First-principles data

[r2SCAN+rVV10 with HSE06 band edges] MgIn2S4 (100) [Fd-3m] on GaAs (100) [F-43m]: hole barrier from MgIn2S4 into GaAs = -0.845 eV, electron barrier from GaAs into MgIn2S4 = 0.576 eV
[r2SCAN+rVV10 with HSE06 band edges] SrSiO3 (11-1) [C2/c] on Sr3V2O8 (01-12) [R-3m]: hole barrier from SrSiO3 into Sr3V2O8 = 0.239 eV, electron barrier from Sr3V2O8 into SrSiO3 = 1.46 eV
[r2SCAN+rVV10 with HSE06 band edges] F-43m SiGe(110) on R-3m NaInS2(10-14): hole barrier from SiGe into NaInS2 = 2.79 eV, electron barrier from NaInS2 into SiGe = 0.992 eV
[r2SCAN+rVV10 with HSE06 band edges] LaAlO3 (110) [Pm-3m] on Cu2SnS3 (010) [Cc]: hole barrier from LaAlO3 into Cu2SnS3 = -2.97 eV, electron barrier from Cu2SnS3 into LaAlO3 = 1.29 eV
[r2SCAN+rVV10 with HSE06 band edges] MgO (100) [Fm-3m] on CdTe (110) [F-43m], lattice match 2: hole barrier from MgO into CdTe = -1.13 eV, electron barrier from CdTe into MgO = 4.28 eV
[r2SCAN+rVV10 with HSE06 band edges] GeO2 (10-11) [P3121] on Li2CN2 (101) [I4/mmm]: hole barrier from GeO2 into Li2CN2 = -2.35 eV, electron barrier from Li2CN2 into GeO2 = -1.84 eV
[r2SCAN+rVV10 with HSE06 band edges] Pmn21 Cu3AsS4(010) on Cmcm CaPtO3(010): hole barrier from Cu3AsS4 into CaPtO3 = 0.535 eV, electron barrier from CaPtO3 into Cu3AsS4 = -1.60 eV
[r2SCAN+rVV10 with HSE06 band edges] CaS (100) [Fm-3m] on Ca3WO6 (001) [P21/c]: hole barrier from CaS into Ca3WO6 = 2.04 eV, electron barrier from Ca3WO6 into CaS = 0.814 eV